DFT results

compound, case, theory, remark, result
clean TiN(100) surface, "reaction MoF6 → MoF6* (between the inhibitors) at a full inhibitor layer of ethanol (bound by EtOH → C2H5O* + ½ H2; 6.7 per nm²), 1.78 nm² supercell, gas pressure 10 Pa", transition-state theory on optB88-vdW//r2SCAN+rVV10, "not checked against measurements; each molecule is taken to wait as the bound ion; from a constrained structure, not a true saddle; the top may be a constrained point on the way into the layer; with estimated vibrations", log10(k_−1/s⁻¹) for the reverse step at 400 °C 2.7
bare W(110) slab, "reaction [C4H10O3P]H* + Hf(NEtMe)4 → [C4H10O3P]Hf(NEtMe)3* + HNEtMe (Hf(NEtMe)4 = tetrakis(ethylmethylamido)hafnium) at a full inhibitor layer of butylphosphonic acid (bound by BuPO3H2 → PC4H10O3* + ½ H2; 5.4 per nm²), less one molecule per cell,, 1.48 nm² supercell, gas pressure 10 Pa", transition-state theory on r2SCAN+rVV10, "not checked against measurements; a chelated product may be lower; a higher saddle may lie on the way; a product has no bond to the surface, and might desorb; an unconfirmed saddle; the reference layer relaxed to a lower form; with estimated vibrations", log10(k_−1/s⁻¹) for the reverse step at 250 °C 11.9
bare Ru(0001) slab, "reaction RuO4 → RuO3* + O* at a full inhibitor layer of methanethiol (bound by MeSH → CH3S* + ½ H2; 6.3 per nm²), 1.57 nm² supercell, gas pressure 10 Pa", transition-state theory on r2SCAN+rVV10, "not checked against measurements; an unconfirmed saddle; other bonds change too; the inhibitors move aside, over an unknown barrier; with estimated vibrations", "log10(k_−1/s⁻¹) for the reverse step at 250 °C 7.2; base-10 logarithm of the reactive sticking coefficient, 250 °C 0.0"
amorphous Al2O3 with 7.2 OH per 100 Å² of surface, "reaction O-H* + Hf(NO3)4 → O-Hf(NO3)3* + HNO3, 1.11 nm² supercell, gas pressure 10 Pa", transition-state theory on optB88-vdW//r2SCAN+rVV10, r2SCAN+rVV10 missed its lab check on sticking probabilities; one patch of a glass that a learned potential made; other bonds change too; the slab has a lower form, "log10(k_−1/s⁻¹) for the reverse step at 250 °C 10.5; base-10 logarithm of the reactive sticking coefficient, 250 °C 0.0"
bare Cu(111) slab, "reaction [C5H7O2]* + HfCpCl3 → Cl* + [C5H7O2]Hf(C5H5)Cl2* (HfCpCl3 = trichloro(cyclopentadienyl)hafnium) at a full inhibitor layer of acetylacetone (enol) (bound by Hacac → C5H7O2* + ½ H2; 2.7 per nm²), 1.48 nm² supercell, gas pressure 10 Pa", transition-state theory on r2SCAN+rVV10, "not checked against measurements; a product has no bond to the surface, and might desorb; from a constrained structure, not a true saddle; the top may be a constrained point on the way into the layer; with estimated vibrations", log10(k_−1/s⁻¹) for the reverse step at 250 °C -7.1
"β-Si3N4(0001) with 6.0 OH and 6.0 NH per nm², carrying the product of O-H* + Ru(EtCp)2 → O-Ru(EtCp)* + EtCpH", "reaction Ru(EtCp)* + H2 → RuH(EtCp)* + H* (with that H on an atom that held the fragment), 1.50 nm² cell, gas at 10 Pa", transition-state theory on rev-vdW-DF2//r2SCAN+rVV10, not checked against measurements; the slab has a lower form, log10(k_−1/s⁻¹) for the reverse step at 250 °C 8.9
bare Co(0001) slab, "reaction CoCp2 → C10H9Co* + H* (by C-H scission; CoCp2 = bis(cyclopentadienyl)cobalt) at a full inhibitor layer of acetylacetone (enol) (bound by Hacac → C5H7O2* + ½ H2; 2.7 per nm²), 1.47 nm² supercell, gas pressure 10 Pa", transition-state theory on optB88-vdW//r2SCAN+rVV10, "not checked against measurements; its electronic state is in doubt; the inhibitors move aside, over an unknown barrier; with estimated vibrations", log10(k_−1/s⁻¹) for the reverse step at 250 °C -3.8
amorphous HfO2 with 6.7 OH per 100 Å² of surface, "reaction O-H* + Hf(MeCp)2Me2 → O-Hf(MeCp)2Me* + CH4 (Hf(MeCp)2Me2 = dimethylbis(methylcyclopentadienyl)hafnium) at a full inhibitor layer of bis(dimethylamino)dimethylsilane (bound by SiMe2(NMe2)2 + H* → SiC4H12N* + C2H7N; 1.7 per nm²), 1.19 nm² supercell, gas pressure 10 Pa", transition-state theory on rev-vdW-DF2//r2SCAN+rVV10, not checked against measurements; one patch of a glass that a learned potential made; with estimated vibrations, "log10(k_−1/s⁻¹) for the reverse step at 250 °C -14.0; EA (Arrhenius) for volatile product desorption at 250 °C 0.11 eV; decadic logarithm of the rate constant for release of the gaseous product from the surface in s⁻¹ at 250 °C 11.9; base-10 logarithm of the reactive sticking coefficient, 250 °C -20.1"